We ran MACE-MPA-0 (machine-learned potential) on VW4Si3 [I4/mcm] (remark: without LO-TO splitting) and found that its highest zone-center phonon is 415 cm-1.

When La2FeAlO6 [I4/m] is calculated with MACE-MPA-0+D3(BJ) (machine-learned potential) (remark: not the ground state; without LO-TO splitting), the highest zone-center phonon is 565 cm-1.

When Ni3Te2Se4 [C2/m] is calculated with DFT (PBEsol) (remark: without LO-TO splitting), the highest zone-center phonon is 247 cm-1.

When ordered Hg0.6Zn0.4Te [Imm2] is calculated with DFT (PBEsol) (remark: without LO-TO splitting), the highest zone-center phonon is 178 cm-1.

When HfSbSe4 [C2/m] is calculated with rVV10 (remark: without LO-TO splitting), the highest zone-center phonon is 206 cm-1.

We ran SevenNet-0 (machine-learned potential) on La3Ni7Cu2 [C2/m] (remark: without LO-TO splitting) and found that its highest zone-center phonon is 239 cm-1.

We ran PET-OMat-S (machine-learned potential) on Pd5Zn2Al [I4/mmm] (remark: without LO-TO splitting) and found that its highest zone-center phonon is 226 cm-1.

We ran DFT (PBEsol) on TaIr5 [Cmmm] (remark: without LO-TO splitting) and found that its highest zone-center phonon is 209 cm-1.